First-principles data

Compound	System	Functional	Remark	Result
H2O adsorbed on β-Si3N4(0001) carrying 6.0 Cl atoms and 6.0 NH groups per square nanometre	not dissociated, surface concentration 0.67E14 cm-2	r²SCAN+rVV10	at best metastable, as a reacted form is lower in r2SCAN+rVV10	shortest nonbonded H···Cl distance between adsorbate H and surface Cl 2.75 Å; largest Δd(O-H) on adsorption 0.002 Å
H2 adsorption on chlorinated monoclinic HfO2(-111) bearing 2.3 μ1-Cl and 6.9 μ2-Cl per nm²	not dissociated, surface concentration 0.76E14 cm-2	r²SCAN+rVV10	-	shortest nonbonded H···Cl distance between adsorbate H and surface Cl 3.20 Å; largest Δd(H-H) on adsorption 0.003 Å